Compound  Symmetry  Theory  Heat of formation [eV per atom]  experiment
MoWTi2S10  Pmn2_1  rev-vdW-DF2  -0.99  -
Os2NaO5Cl2  I4/mmm  DFT-r2SCAN  -1.12  -
Sc2Se3  Fddd  DFT-r2SCAN  -1.97  -
BeLi2F4  I-42m  r²SCAN+rVV10  -3.33  BeLi2F4 (R-3): formation enthalpy = -2274 kJ/mol, or -3.367 eV/atom (298 K)